Relaxed structures from a DFT study of these cases:
- tricarbonyl(trimethylenemethane)ruthenium adsorbed on a full inhibitor layer of (dimethylamino)trimethylsilane (bound by SiMe3(NMe2) + H* → SiC3H9* + C2H7N; 3.3 per nm²) on Si0.5Ge0.5(100), with OH on each dimer's Si and H on its Ge, on alternate sides of the row
- the reaction Ge-H* + Ru(tmm)(CO)3 → Ge-Ru(CO)3(tmm·H)* (Ru(tmm)(CO)3 = tricarbonyl(trimethylenemethane)ruthenium) at a full inhibitor layer of (dimethylamino)trimethylsilane (bound by SiMe3(NMe2) + H* → SiC3H9* + C2H7N; 3.3 per nm²) on Si0.5Ge0.5(100), with OH on each dimer's Si and H on its Ge, on alternate sides of the row
- the reaction Ru(tmm)(CO)3 → Ru(tmm)(CO)2* + CO (Ru(tmm)(CO)3 = tricarbonyl(trimethylenemethane)ruthenium) at a full inhibitor layer of (dimethylamino)trimethylsilane (bound by SiMe3(NMe2) + H* → SiC3H9* + C2H7N; 3.3 per nm²) on Si0.5Ge0.5(100), with OH on each dimer's Si and H on its Ge, on alternate sides of the row
- tricarbonyl(trimethylenemethane)ruthenium adsorbed on a full inhibitor layer of (dimethylamino)trimethylsilane (bound by SiMe3(NMe2) + H* → SiC3H9* + C2H7N; 3.3 per nm²), less one molecule per cell, on Si0.5Ge0.5(100), with OH on each dimer's Si and H on its Ge, on alternate sides of the row
- the reaction Ge-H* + Ru(tmm)(CO)3 → Ge-Ru(CO)3(tmm·H)* (Ru(tmm)(CO)3 = tricarbonyl(trimethylenemethane)ruthenium) at a full inhibitor layer of (dimethylamino)trimethylsilane (bound by SiMe3(NMe2) + H* → SiC3H9* + C2H7N; 3.3 per nm²), less one molecule per cell, on Si0.5Ge0.5(100), with OH on each dimer's Si and H on its Ge, on alternate sides of the row
- the reaction O-H* + Ru(tmm)(CO)3 → O-Ru(CO)3(tmm·H)* (Ru(tmm)(CO)3 = tricarbonyl(trimethylenemethane)ruthenium) at a full inhibitor layer of (dimethylamino)trimethylsilane (bound by SiMe3(NMe2) + H* → SiC3H9* + C2H7N; 3.3 per nm²), less one molecule per cell, on Si0.5Ge0.5(100), with OH on each dimer's Si and H on its Ge, on alternate sides of the row
- the reaction Ru(tmm)(CO)3 → Ru(tmm)(CO)2* + CO (Ru(tmm)(CO)3 = tricarbonyl(trimethylenemethane)ruthenium) at a full inhibitor layer of (dimethylamino)trimethylsilane (bound by SiMe3(NMe2) + H* → SiC3H9* + C2H7N; 3.3 per nm²), less one molecule per cell, on Si0.5Ge0.5(100), with OH on each dimer's Si and H on its Ge, on alternate sides of the row

They can include metastable forms and reference structures, such as a clean host or a free molecule. Learned potentials proposed many of the starting structures, and made any amorphous part.

A slab (C9Ge28H48O4Si31), relaxed in r2SCAN+rVV10 with the first 32 atoms held:
120
Lattice="11.0667 0 0 0 11.0667 0 0 0 27.5" pbc="T T F"
H 3.598 0.842 6.015
H 9.121 0.841 6.005
H 4.704 1.916 6.021
H 10.257 1.954 6.036
H 0.807 3.582 6.037
H 6.372 3.599 6.016
H 1.93 4.685 6.029
H 7.483 4.721 6.046
H 9.133 6.326 6.044
H 3.584 6.371 6
H 4.724 7.489 6.036
H 10.237 7.505 6.044
H 0.831 9.102 6.049
H 6.342 9.119 6.042
H 1.928 10.234 6.016
H 7.467 10.225 6.018
Ge 2.767 0 6.959
Ge 8.3 0 6.959
Si 0 2.767 6.959
Ge 5.533 2.767 6.959
Ge 2.767 5.533 6.959
Si 8.3 5.533 6.959
Si 0 8.3 6.959
Si 5.533 8.3 6.959
Si 1.383 1.383 8.343
Ge 6.917 1.383 8.343
Si 4.15 4.15 8.343
Ge 9.683 4.15 8.343
Si 1.383 6.917 8.343
Si 6.917 6.917 8.343
Ge 4.15 9.683 8.343
Ge 9.683 9.683 8.343
Si 2.72 2.811 9.672
Si 0.049 5.514 9.703
Ge 5.537 5.529 9.724
Ge 2.754 8.276 9.742
Si 8.259 8.303 9.683
Si 5.544 11.052 9.713
Ge 0.004 0.042 9.765
Ge 8.336 2.739 9.786
Ge 4.107 1.389 10.984
Ge 9.664 6.903 10.986
Si 1.363 4.127 11.134
Si 6.942 4.159 11.066
Si 1.401 9.696 11.068
Si 9.725 1.404 11.228
Ge 4.155 6.909 11.218
Ge 6.908 9.669 11.153
Ge 5.525 2.78 12.365
Si 8.291 5.543 12.364
Ge 11.054 8.315 12.377
Si 2.767 11.063 12.368
Si 0.042 2.77 12.591
Ge 2.718 5.484 12.62
Si 5.538 8.305 12.611
Ge 8.346 11.059 12.613
Si 1.449 1.288 13.847
Si 6.972 6.846 13.82
Si 4.108 9.771 13.821
Ge 6.832 1.421 13.907
Ge 9.655 4.255 13.878
Si 9.776 9.623 13.908
Ge 4.216 4.08 13.961
Ge 1.276 6.965 13.952
Si 5.02 0.442 15.121
Ge 3.279 2.155 15.142
Ge 7.758 3.326 15.102
Si 6.076 5.076 15.111
Ge 8.766 7.804 15.09
Ge 2.288 8.873 15.079
Si 0.532 10.554 15.09
Si 10.509 6.069 15.216
H 10.639 2.614 16.088
H 3.049 6.101 16.069
H 8.361 0.335 16.506
H 8.291 8.204 16.5
H 2.66 8.609 16.545
H 2.901 2.465 16.601
H 8.066 3.014 16.574
O 5.363 0.03 16.69
O 5.848 5.455 16.682
O 0.254 10.834 16.682
O 10.841 5.679 16.77
H 6.29 10.986 16.925
C 3.068 5.8 17.12
C 10.779 2.5 17.166
H 2.723 4.764 17.169
H 5.136 8.395 17.266
H 0.736 2.805 17.395
C 8.665 0.28 17.557
H 10.102 3.205 17.646
H 2.337 6.424 17.634
Si 10.473 0.75 17.698
Si 4.78 6 17.819
H 8.028 6.261 17.942
H 10.309 8.526 17.886
H 8.503 10.324 17.909
H 8.028 0.956 18.135
C 5.187 7.782 18.169
Si 10.479 6.087 18.336
H 0.848 8.122 18.475
H 8.445 4.68 18.582
H 6.197 7.875 18.579
C 10.852 7.894 18.592
C 8.676 5.746 18.654
H 4.493 8.217 18.893
H 4.784 3.899 19.108
C 4.985 4.948 19.34
H 1.503 5.134 19.322
C 0.031 0.489 19.428
H 1.099 0.713 19.482
H 0.151 4.021 19.523
C 0.433 5.074 19.524
H 10.558 8.193 19.603
H 5.998 5.017 19.741
H 8.401 6.078 19.66
H 10.951 10.528 19.765
H 10.582 1.151 20.129
H 4.291 5.255 20.126
H 0.267 5.457 20.536

A slab (C16Ge28H54O7RuSi31), relaxed in r2SCAN+rVV10 with the first 32 atoms held:
137
Lattice="11.0667 0 0 0 11.0667 0 0 0 30" pbc="T T F"
H 3.598 0.842 6.015
H 9.121 0.841 6.005
H 4.704 1.916 6.021
H 10.257 1.954 6.036
H 0.807 3.582 6.037
H 6.372 3.599 6.016
H 1.93 4.685 6.029
H 7.483 4.721 6.046
H 9.133 6.326 6.044
H 3.584 6.371 6
H 4.724 7.489 6.036
H 10.237 7.505 6.044
H 0.831 9.102 6.049
H 6.342 9.119 6.042
H 1.928 10.234 6.016
H 7.467 10.225 6.018
Ge 2.767 0 6.959
Ge 8.3 0 6.959
Si 0 2.767 6.959
Ge 5.533 2.767 6.959
Ge 2.767 5.533 6.959
Si 8.3 5.533 6.959
Si 0 8.3 6.959
Si 5.533 8.3 6.959
Si 1.383 1.383 8.343
Ge 6.917 1.383 8.343
Si 4.15 4.15 8.343
Ge 9.683 4.15 8.343
Si 1.383 6.917 8.343
Si 6.917 6.917 8.343
Ge 4.15 9.683 8.343
Ge 9.683 9.683 8.343
Si 2.728 2.804 9.666
Si 0.051 5.515 9.693
Ge 5.539 5.526 9.738
Ge 2.753 8.281 9.742
Si 8.247 8.315 9.678
Si 5.545 11.052 9.712
Ge 0.003 0.041 9.778
Ge 8.332 2.736 9.784
Ge 4.116 1.387 10.986
Ge 9.658 6.91 10.953
Si 1.371 4.125 11.111
Si 6.935 4.135 11.081
Si 1.418 9.703 11.083
Si 9.698 1.395 11.237
Ge 4.165 6.936 11.224
Ge 6.902 9.678 11.164
Si 8.299 5.545 12.33
Ge 11.031 8.323 12.35
Si 2.799 0.003 12.391
Ge 5.537 2.734 12.404
Si 0.039 2.769 12.551
Ge 2.731 5.482 12.584
Si 5.531 8.343 12.644
Ge 8.304 0.003 12.658
Si 1.434 1.302 13.81
Ge 9.672 4.256 13.824
Si 6.989 6.844 13.789
Ge 4.217 4.084 13.938
Ge 1.26 6.945 13.883
Si 9.763 9.623 13.904
Si 4.134 9.836 13.919
Ge 6.766 1.373 14.039
Ge 2.245 8.854 14.985
Si 0.538 10.557 15.047
Ge 3.215 2.203 15.13
Ge 7.806 3.319 15.063
Si 6.111 5.055 15.061
Ge 8.794 7.773 15.064
Si 10.524 6.051 15.174
Si 4.944 0.481 15.432
H 5.079 7.973 15.611
H 2.853 5.813 16.011
H 10.7 2.684 16.138
H 8.46 0.397 16.236
H 2.716 2.639 16.522
H 8.21 3.101 16.527
H 8.358 8.116 16.499
H 2.492 8.529 16.455
O 5.856 5.434 16.644
O 10.852 5.669 16.738
C 5.223 8.078 16.691
O 0.365 10.838 16.663
H 6.283 8.29 16.838
O 5.231 0.249 16.996
H 4.654 8.947 16.997
C 3.065 5.864 17.082
C 10.83 2.483 17.205
C 8.715 0.223 17.286
H 4.808 3.131 17.319
Si 4.798 6.434 17.425
H 6.399 2.362 17.459
H 0.796 2.739 17.451
H 2.893 4.867 17.497
H 2.328 6.539 17.518
H 8.577 10.224 17.475
Si 10.478 0.713 17.624
H 10.174 3.169 17.738
H 7.981 0.77 17.879
H 8.006 5.778 17.936
H 0.179 8.365 17.908
C 5.628 2.91 17.996
H 6.07 3.853 18.321
Si 10.452 6.034 18.301
H 9.552 8.344 18.393
C 10.523 7.879 18.566
H 3.105 2.287 18.701
H 8.652 4.341 18.723
C 8.728 5.43 18.68
C 3.313 9.911 18.739
O 2.396 9.239 18.812
C 6.245 9.667 19.112
Ru 4.859 11.002 19.068
C 5.184 2.181 19.207
H 0.761 4.167 19.24
C 5.082 6.332 19.268
O 7.096 8.934 19.303
C 10.947 0.411 19.403
C 3.812 1.925 19.439
C 0.584 5.216 19.479
H 1.549 5.725 19.509
H 6.127 6.466 19.545
H 0.933 0.655 19.568
H 10.82 8.096 19.596
H 7.207 1.68 19.68
H 4.742 5.37 19.662
H 8.42 5.823 19.654
H 10.788 10.44 19.701
H 4.496 7.107 19.774
C 6.177 1.568 19.996
H 10.355 1.051 20.064
H 3.426 1.833 20.447
H 0.159 5.26 20.487
C 4.529 10.664 20.859
H 6.043 1.432 21.062
O 4.308 10.44 21.96

A slab (C9Ge28H48O4Si31), relaxed in r2SCAN+rVV10 with the first 32 atoms held:
120
Lattice="11.0667 0 0 0 11.0667 0 0 0 27.5" pbc="T T F"
H 3.598 0.842 6.015
H 9.121 0.841 6.005
H 4.704 1.916 6.021
H 10.257 1.954 6.036
H 0.807 3.582 6.037
H 6.372 3.599 6.016
H 1.93 4.685 6.029
H 7.483 4.721 6.046
H 9.133 6.326 6.044
H 3.584 6.371 6
H 4.724 7.489 6.036
H 10.237 7.505 6.044
H 0.831 9.102 6.049
H 6.342 9.119 6.042
H 1.928 10.234 6.016
H 7.467 10.225 6.018
Ge 2.767 0 6.959
Ge 8.3 0 6.959
Si 0 2.767 6.959
Ge 5.533 2.767 6.959
Ge 2.767 5.533 6.959
Si 8.3 5.533 6.959
Si 0 8.3 6.959
Si 5.533 8.3 6.959
Si 1.383 1.383 8.343
Ge 6.917 1.383 8.343
Si 4.15 4.15 8.343
Ge 9.683 4.15 8.343
Si 1.383 6.917 8.343
Si 6.917 6.917 8.343
Ge 4.15 9.683 8.343
Ge 9.683 9.683 8.343
Si 2.72 2.811 9.672
Si 0.048 5.514 9.703
Ge 5.537 5.529 9.725
Ge 2.753 8.276 9.742
Si 8.259 8.303 9.683
Si 5.544 11.052 9.713
Ge 0.004 0.042 9.765
Ge 8.336 2.739 9.786
Ge 4.107 1.389 10.984
Ge 9.663 6.903 10.986
Si 1.364 4.128 11.134
Si 6.941 4.159 11.067
Si 1.4 9.695 11.068
Si 9.725 1.405 11.228
Ge 4.154 6.91 11.219
Ge 6.907 9.668 11.153
Ge 5.523 2.78 12.365
Si 8.289 5.544 12.367
Ge 11.053 8.315 12.377
Si 2.766 11.063 12.368
Si 0.042 2.77 12.59
Ge 2.718 5.484 12.621
Si 5.537 8.305 12.613
Ge 8.346 11.058 12.611
Si 1.449 1.288 13.847
Si 6.971 6.846 13.824
Si 4.106 9.771 13.821
Ge 6.831 1.42 13.905
Ge 9.654 4.254 13.878
Si 9.774 9.623 13.907
Ge 4.217 4.08 13.962
Ge 1.275 6.966 13.954
Si 5.022 0.438 15.12
Ge 3.279 2.154 15.141
Ge 7.76 3.323 15.1
Si 6.076 5.074 15.114
Ge 8.764 7.807 15.092
Ge 2.285 8.873 15.082
Si 0.528 10.556 15.091
Si 10.506 6.071 15.216
H 10.657 2.627 16.102
H 3.04 6.104 16.075
H 8.355 0.362 16.506
H 8.29 8.214 16.501
H 2.659 8.607 16.547
H 2.899 2.467 16.599
H 8.07 3.007 16.57
O 5.374 0.007 16.682
O 5.848 5.443 16.688
O 0.247 10.838 16.682
O 10.836 5.68 16.77
H 6.303 11.041 16.934
C 3.07 5.795 17.124
C 10.783 2.504 17.182
H 2.742 4.754 17.166
H 5.163 8.39 17.206
H 0.737 2.808 17.427
C 8.661 0.288 17.556
H 2.335 6.404 17.649
Si 10.469 0.752 17.702
H 10.099 3.205 17.658
Si 4.783 6.013 17.815
H 10.347 8.524 17.882
H 8.498 10.327 17.892
H 8.032 6.363 17.999
H 8.028 0.957 18.146
C 5.186 7.803 18.128
Si 10.478 6.086 18.338
H 8.407 4.721 18.496
H 0.872 8.104 18.497
H 6.183 7.907 18.563
C 10.873 7.888 18.598
C 8.671 5.77 18.655
H 4.472 8.262 18.817
H 4.798 3.936 19.146
H 1.478 5.019 19.251
C 0.023 0.478 19.432
C 4.992 4.991 19.356
H 1.096 0.678 19.485
C 0.422 5.053 19.52
H 0.061 4.026 19.589
H 10.567 8.192 19.603
H 8.419 6.022 19.69
H 6.004 5.076 19.757
H 10.92 10.522 19.769
H 10.59 1.153 20.132
H 4.294 5.309 20.136
H 0.349 5.494 20.519

A slab (C16Ge28H54O7RuSi31), relaxed in r2SCAN+rVV10 with the first 32 atoms held:
137
Lattice="11.0667 0 0 0 11.0667 0 0 0 30" pbc="T T F"
H 3.598 0.842 6.015
H 9.121 0.841 6.005
H 4.704 1.916 6.021
H 10.257 1.954 6.036
H 0.807 3.582 6.037
H 6.372 3.599 6.016
H 1.93 4.685 6.029
H 7.483 4.721 6.046
H 9.133 6.326 6.044
H 3.584 6.371 6
H 4.724 7.489 6.036
H 10.237 7.505 6.044
H 0.831 9.102 6.049
H 6.342 9.119 6.042
H 1.928 10.234 6.016
H 7.467 10.225 6.018
Ge 2.767 0 6.959
Ge 8.3 0 6.959
Si 0 2.767 6.959
Ge 5.533 2.767 6.959
Ge 2.767 5.533 6.959
Si 8.3 5.533 6.959
Si 0 8.3 6.959
Si 5.533 8.3 6.959
Si 1.383 1.383 8.343
Ge 6.917 1.383 8.343
Si 4.15 4.15 8.343
Ge 9.683 4.15 8.343
Si 1.383 6.917 8.343
Si 6.917 6.917 8.343
Ge 4.15 9.683 8.343
Ge 9.683 9.683 8.343
Si 2.723 2.818 9.676
Si 0.062 5.511 9.707
Ge 5.538 5.523 9.724
Ge 2.749 8.278 9.75
Si 8.254 8.305 9.676
Si 5.53 11.057 9.714
Ge 0.002 0.044 9.758
Ge 8.344 2.731 9.785
Ge 4.094 1.391 10.997
Ge 9.673 6.914 10.966
Si 6.938 4.14 11.059
Si 1.393 9.71 11.07
Ge 6.881 9.656 11.139
Si 9.753 1.417 11.232
Si 1.394 4.145 11.157
Ge 4.133 6.879 11.219
Si 8.315 5.526 12.315
Si 2.729 0.024 12.393
Ge 5.52 2.769 12.38
Ge 11.06 8.317 12.373
Ge 8.337 11.055 12.55
Si 0.1 2.779 12.607
Si 5.494 8.282 12.593
Ge 2.746 5.47 12.709
Si 6.948 6.79 13.739
Ge 9.722 4.287 13.836
Si 9.739 9.637 13.849
Si 4.042 9.753 13.795
Si 1.487 1.331 13.949
Ge 6.858 1.389 13.865
Ge 1.269 7.012 14.005
Ge 4.247 4 14.065
Ge 8.727 7.782 14.944
Si 5.012 0.414 15.021
Ge 7.891 3.26 15.016
Si 6.203 4.992 15.095
Ge 2.159 9.009 15.125
Si 0.349 10.685 15.133
Si 10.461 6.14 15.23
Ge 3.328 2.106 15.437
H 3.612 6.649 15.603
H 1.146 3.901 16.146
H 0.459 2.264 16.326
H 3.223 5.104 16.338
H 5.733 8.296 16.307
H 8.364 2.955 16.435
H 8.228 8.06 16.351
H 8.084 9.946 16.401
O 10.905 0.063 16.648
C 3.44 6.149 16.561
H 2.562 8.748 16.581
H 5.865 10.17 16.648
O 5.35 10.979 16.564
H 7.727 0.58 16.709
O 6.104 5.388 16.696
C 0.641 3.212 16.823
O 10.632 5.948 16.861
H 2.565 6.616 17.008
H 10.738 3.648 17.065
C 8.115 10.728 17.152
C 5.545 8.097 17.368
Si 5.023 6.329 17.516
H 4.739 8.745 17.706
C 5.249 2.537 17.843
O 6.383 2.688 17.837
Si 9.763 0.07 17.863
H 6.447 8.319 17.936
H 7.437 10.47 17.969
H 9.273 2.532 18.068
C 1.383 3.031 18.104
H 2.379 4.924 18.069
C 3.476 0.228 18.23
Ru 3.421 2.133 18.189
H 8.732 8.232 18.242
H 0.862 0.971 18.346
H 7.993 6.631 18.303
Si 10.382 6.301 18.461
H 1.268 7.9 18.474
C 2.237 4.023 18.633
O 3.305 10.208 18.552
C 9.381 1.676 18.728
C 8.797 7.253 18.704
C 1.329 1.814 18.817
H 10.646 9.053 18.894
C 0.854 7.132 19.13
H 8.394 1.513 19.173
C 10.368 10.04 19.233
H 9.086 4.357 19.294
C 5.01 5.838 19.309
H 1.63 6.387 19.302
H 10.061 1.933 19.535
H 4.767 4.788 19.46
C 10.042 4.822 19.539
H 10.807 4.053 19.56
H 2.314 4.138 19.708
H 5.994 6.028 19.745
H 0.172 10.477 19.725
H 8.627 7.369 19.779
H 1.334 1.811 19.901
H 4.283 6.441 19.861
C 3.835 2.195 20.038
H 9.583 9.93 19.987
H 0.641 7.6 20.094
H 9.952 5.22 20.556
O 4.134 2.224 21.142

A slab (C16Ge28H54O7RuSi31), relaxed in r2SCAN+rVV10 with the first 32 atoms held:
137
Lattice="11.0667 0 0 0 11.0667 0 0 0 30" pbc="T T F"
H 3.598 0.842 6.015
H 9.121 0.841 6.005
H 4.704 1.916 6.021
H 10.257 1.954 6.036
H 0.807 3.582 6.037
H 6.372 3.599 6.016
H 1.93 4.685 6.029
H 7.483 4.721 6.046
H 9.133 6.326 6.044
H 3.584 6.371 6
H 4.724 7.489 6.036
H 10.237 7.505 6.044
H 0.831 9.102 6.049
H 6.342 9.119 6.042
H 1.928 10.234 6.016
H 7.467 10.225 6.018
Ge 2.767 0 6.959
Ge 8.3 0 6.959
Si 0 2.767 6.959
Ge 5.533 2.767 6.959
Ge 2.767 5.533 6.959
Si 8.3 5.533 6.959
Si 0 8.3 6.959
Si 5.533 8.3 6.959
Si 1.383 1.383 8.343
Ge 6.917 1.383 8.343
Si 4.15 4.15 8.343
Ge 9.683 4.15 8.343
Si 1.383 6.917 8.343
Si 6.917 6.917 8.343
Ge 4.15 9.683 8.343
Ge 9.683 9.683 8.343
Si 2.722 2.818 9.676
Si 0.063 5.512 9.708
Ge 5.538 5.523 9.723
Si 8.254 8.305 9.676
Si 5.529 11.058 9.714
Ge 0.003 0.044 9.758
Ge 8.345 2.729 9.784
Ge 2.747 8.278 9.75
Ge 4.092 1.391 10.998
Ge 9.675 6.916 10.966
Si 6.938 4.139 11.055
Si 1.392 9.711 11.072
Ge 6.882 9.656 11.139
Si 9.755 1.416 11.232
Si 1.395 4.144 11.158
Ge 4.132 6.879 11.217
Si 8.317 5.523 12.31
Si 2.728 0.024 12.396
Ge 5.518 2.772 12.376
Ge 11.057 8.322 12.378
Ge 8.339 11.055 12.549
Si 0.102 2.777 12.608
Si 5.492 8.282 12.591
Ge 2.747 5.471 12.709
Si 6.946 6.786 13.728
Ge 9.724 4.287 13.834
Si 4.043 9.753 13.798
Ge 6.858 1.392 13.857
Si 9.736 9.642 13.859
Si 1.485 1.329 13.954
Ge 1.272 7.016 14.002
Ge 4.249 4.001 14.066
Ge 8.722 7.778 14.934
Si 5.019 0.415 15.02
Ge 7.893 3.258 15.013
Si 6.208 4.992 15.094
Ge 2.159 9.011 15.127
Si 0.346 10.684 15.149
Si 10.463 6.145 15.223
Ge 3.332 2.104 15.435
H 3.64 6.667 15.594
H 1.176 3.908 16.121
H 0.461 2.284 16.317
H 3.242 5.12 16.322
H 8.214 8.023 16.343
H 5.746 8.316 16.316
H 8.364 2.941 16.429
C 3.461 6.164 16.549
H 7.789 0.478 16.605
H 2.565 8.748 16.58
H 8.084 9.802 16.601
O 5.364 10.988 16.563
O 10.906 0.05 16.669
O 6.119 5.397 16.693
H 5.91 10.201 16.654
C 0.658 3.235 16.804
O 10.636 5.964 16.854
H 10.762 3.691 17.037
H 2.584 6.632 16.992
C 8.128 10.699 17.208
C 5.559 8.109 17.376
Si 5.04 6.339 17.513
H 4.752 8.754 17.716
C 5.25 2.536 17.833
O 6.384 2.686 17.82
Si 9.773 0.087 17.894
H 6.46 8.332 17.946
H 9.381 2.576 18.03
H 7.426 10.609 18.041
C 1.393 3.055 18.09
H 2.406 4.94 18.052
C 3.466 0.235 18.224
Ru 3.421 2.14 18.182
H 8.773 8.278 18.232
H 0.857 1 18.342
H 8.015 6.687 18.324
H 1.258 7.97 18.443
Si 10.405 6.336 18.453
O 3.294 10.213 18.538
C 2.254 4.041 18.617
C 9.396 1.724 18.702
C 8.833 7.304 18.706
C 1.327 1.843 18.809
H 10.649 9.102 19.015
H 8.377 1.625 19.087
C 0.884 7.175 19.092
H 1.681 6.443 19.214
H 9.112 4.397 19.294
C 5.022 5.842 19.305
C 10.374 10.105 19.307
H 10.04 1.956 19.547
H 4.781 4.791 19.452
C 10.067 4.863 19.54
H 10.832 4.094 19.564
H 2.328 4.158 19.692
H 6.006 6.031 19.743
H 8.679 7.438 19.781
H 0.173 10.559 19.793
H 1.328 1.846 19.893
H 4.294 6.442 19.858
C 3.832 2.205 20.033
H 0.697 7.609 20.077
H 9.577 10.033 20.053
H 9.975 5.265 20.555
O 4.124 2.243 21.139

A slab (C9Ge28H48O4Si31), relaxed in r2SCAN+rVV10 with the first 32 atoms held:
120
Lattice="11.0667 0 0 0 11.0667 0 0 0 27.5" pbc="T T F"
H 3.598 0.842 6.015
H 9.121 0.841 6.005
H 4.704 1.916 6.021
H 10.257 1.954 6.036
H 0.807 3.582 6.037
H 6.372 3.599 6.016
H 1.93 4.685 6.029
H 7.483 4.721 6.046
H 9.133 6.326 6.044
H 3.584 6.371 6
H 4.724 7.489 6.036
H 10.237 7.505 6.044
H 0.831 9.102 6.049
H 6.342 9.119 6.042
H 1.928 10.234 6.016
H 7.467 10.225 6.018
Ge 2.767 0 6.959
Ge 8.3 0 6.959
Si 0 2.767 6.959
Ge 5.533 2.767 6.959
Ge 2.767 5.533 6.959
Si 8.3 5.533 6.959
Si 0 8.3 6.959
Si 5.533 8.3 6.959
Si 1.383 1.383 8.343
Ge 6.917 1.383 8.343
Si 4.15 4.15 8.343
Ge 9.683 4.15 8.343
Si 1.383 6.917 8.343
Si 6.917 6.917 8.343
Ge 4.15 9.683 8.343
Ge 9.683 9.683 8.343
Si 2.721 2.81 9.672
Si 0.047 5.515 9.704
Ge 5.538 5.529 9.726
Ge 2.754 8.278 9.741
Si 8.258 8.302 9.683
Si 5.545 11.05 9.713
Ge 0.002 0.044 9.765
Ge 8.335 2.741 9.786
Ge 4.11 1.389 10.983
Ge 9.659 6.902 10.988
Si 1.365 4.129 11.131
Si 6.943 4.159 11.07
Si 1.401 9.698 11.065
Si 9.721 1.405 11.227
Ge 4.158 6.915 11.218
Ge 6.907 9.666 11.155
Ge 5.532 2.772 12.365
Si 8.287 5.544 12.374
Ge 11.05 8.32 12.369
Si 2.768 11.065 12.366
Si 0.04 2.774 12.585
Ge 2.722 5.487 12.612
Si 5.54 8.304 12.622
Ge 8.341 11.06 12.612
Si 1.448 1.295 13.838
Si 6.971 6.843 13.843
Si 4.103 9.771 13.827
Ge 6.826 1.408 13.918
Ge 4.224 4.085 13.949
Ge 9.654 4.251 13.882
Ge 1.275 6.968 13.937
Si 9.773 9.627 13.902
Si 4.992 0.455 15.131
Ge 3.27 2.177 15.132
Ge 7.77 3.303 15.108
Si 6.089 5.047 15.118
Ge 8.778 7.808 15.091
Ge 2.268 8.881 15.067
Si 0.523 10.569 15.083
Si 10.517 6.073 15.205
H 3.004 6.036 16.047
H 10.595 2.605 16.099
H 8.327 8.217 16.505
H 2.622 8.625 16.539
H 2.894 2.486 16.591
H 8.073 2.999 16.582
H 5.237 8.286 16.574
O 5.293 0.119 16.724
O 5.849 5.367 16.708
O 0.259 10.845 16.673
H 8.313 0.335 16.754
O 10.872 5.698 16.76
H 5.648 10.318 16.944
C 3.087 5.849 17.121
C 10.795 2.511 17.17
H 0.756 2.839 17.337
H 2.791 4.811 17.296
H 2.356 6.495 17.607
C 5.273 7.973 17.624
Si 10.544 0.763 17.743
H 10.13 3.212 17.673
Si 4.816 6.163 17.718
C 8.744 0.276 17.758
H 10.347 8.559 17.832
H 8.062 6.264 17.922
H 6.29 8.13 17.995
H 8.624 10.316 18.112
H 4.587 8.608 18.19
Si 10.513 6.124 18.322
H 8.147 0.928 18.4
H 0.869 8.167 18.467
H 8.483 4.708 18.616
C 10.871 7.937 18.56
C 8.712 5.776 18.651
C 0.262 0.526 19.413
H 1.327 0.768 19.369
H 0.318 4.065 19.437
H 1.55 5.327 19.409
C 5.037 5.494 19.437
H 4.833 4.42 19.456
C 0.481 5.139 19.522
H 8.44 6.143 19.644
H 10.55 8.251 19.557
H 6.05 5.651 19.808
H 0.163 10.566 19.767
H 4.343 5.977 20.13
H 10.869 1.184 20.156
H 0.201 5.435 20.537
